* Ag2In [Pnma], (010) surface, 4.2 Å film: HISS (remark: doubtful: it includes the strain energy of another functional's geometry) γ_surf 0.75 J/m2
* (10-10) TiPo surface [#194], 12.9 Å thick: r2SCAN+SOC (remark: doubtful: it includes the strain energy of another functional's geometry) γ_surf -0.12 J/m2
* (010) Y2LuScO6 surface [#14], 5.5 Å thick: DFT (r2SCAN) γ_surf 1.49 J/m2
* Ta2Ti3C5 [Immm], (010) surface, 6.5 Å film: DFT (r2SCAN) γ_surf 1.75 J/m2
* (100) LaBiO3 surface [#62], 9.7 Å thick: MACE-MPA-0 (machine-learned potential) γ_surf 0.63 J/m2
* (10-11) BaMg3 surface [#194], 8.2 Å thick: DFT (PBEsol) (remark: doubtful: the cell, or its vacuum, may be too small for this result) γ_surf 0.46 J/m2
* (010) Zr2Co2Al surface [#71], 13.0 Å thick: DFT (PBEsol) γ_surf 2.28 J/m2
* (11-20) NiTe surface [#160], 20.7 Å thick: hybrid DFT (HSE06) (remark: doubtful: it includes the strain energy of another functional's geometry) γ_surf 0.35 J/m2
* (110) ScCuSSe surface [#12], 10.7 Å thick: hybrid DFT (HSE06) γ_surf 0.61 J/m2
* Pb4CdS3Se2 [R3m], (11-20) surface, 8.3 Å film: DFT (LDA) (remark: doubtful: it includes the strain energy of another functional's geometry) γ_surf 0.43 J/m2
* Ba2Cu3BiO6 [P4/mmm], (101) surface, 7.3 Å film: MACE-MPA-0 (machine-learned potential) γ_surf 0.60 J/m2
* (010) Au2Sn2Sb surface [#36], 18.8 Å thick: DFT (r2SCAN) γ_surf 0.51 J/m2
* (100) V2MnPd8 surface [#12], 13.2 Å thick: DFT (r2SCAN) γ_surf 2.03 J/m2
* In3Al2NP4 [Cm], (010) surface, 5.9 Å film: DFT (LDA) (remark: doubtful: it includes the strain energy of another functional's geometry) γ_surf 0.98 J/m2
* (100) trirutile Ta2VO6 surface, 9.5 Å thick: r2SCAN+rVV10 (remark: not the ground state) γ_surf 1.65 J/m2
* (10-10) Hf6Sb2As surface [#189], 6.5 Å thick: DFT (PBEsol) γ_surf 1.53 J/m2
* Pb4SnSe4Te [Cm], (010) surface, 8.7 Å film: PET-OMat-S (machine-learned potential) γ_surf 0.21 J/m2
* (100) ordered CuIn0.5Al0.5Se2 surface [#121], 14.2 Å thick: vdW-DF-cx (remark: doubtful: it includes the strain energy of another functional's geometry) γ_surf 0.77 J/m2
* (010) Ga2AlP2Sb surface [#8], 4.0 Å thick: DFT (LDA) (remark: doubtful: it includes the strain energy of another functional's geometry) γ_surf 0.72 J/m2
* (110) thortveitite-type Co2P2O7 surface, 15.0 Å thick: HSE12 (remark: doubtful: it includes the strain energy of another functional's geometry) γ_surf 0.39 J/m2
* (11-20) Sc2PBi surface [#166], 5.7 Å thick: DFT (r2SCAN) γ_surf 1.27 J/m2
* GaAlPSb [Cm], (010) surface, 4.1 Å film: MACE-MPA-0 (machine-learned potential) γ_surf 0.43 J/m2
* (10-10) CdZn2S2Se surface [#186], 3.4 Å thick: HSEsol (remark: doubtful: it includes the strain energy of another functional's geometry) γ_surf 0.32 J/m2
* (0001) Cu3In surface [#194], 6.4 Å thick: hybrid DFT (HSE06) (remark: doubtful: it includes the strain energy of another functional's geometry) γ_surf 1.01 J/m2